DFT results

GGA-PBEsol predicts that LiRuIn2 [Fm-3m] (+4.5% biaxial strain in the (110) plane) has a theoretical density of 7.993 g/cc, a mean nearest-neighbour distance of 2.762 Å, a distance from lithium to the closest atom in its first coordination shell of 2.758 Å, a largest Li–ligand distance in the first coordination shell of 2.917 Å and a relative change in the (110) interplanar spacing of -3.183 %.

r2SCAN meta-GGA gives Ga3PAs2 [Cc] (+1.5% biaxial strain in the (010) plane) a harmonic mean of the directional hole effective masses of 0.154 m_e, a strain-induced change in total energy of 4.977 meV atom⁻¹ and an avg. in-plane stress (+ = tension) of 2.492 GPa.

PET-OMat-S (machine-learned potential) predicts that Ta3Hf4ZrSi8 [Pmm2] has a formation energy of -0.38 eV/atom.

GGA-PBE gives YSc2N3 [C2/m] (+1% biaxial strain in the (100) plane) a volume of 12.8 Å3/atom.

GGA-PBE predicts that Ba2Ti2Se3Te3 [P-6m2] has a density of electronic states g(E) within roughly 0.2 eV on either side of the Fermi level of 0.424 states/eV per atom.

PBE+U predicts that GdFe6Al6 [Immm] has a volume of 14.2 Å3/atom.

RPBE gives TaSiC2 [P3m1] (at 6 GPa) a density of electronic states g(E) within roughly 0.4 eV on either side of the Fermi level of 0.299 states/eV per atom.

B3LYP gives 2H-SnS2 [P-3m1] (-1.6% biaxial strain in the (0001) plane) a computed E_g^dir of 3.190 eV. Measurements on unstrained SnS2 (CdI2 type (C6), P-3m1) find a smallest direct gap of 2.88 eV (direct transition, optical absorption).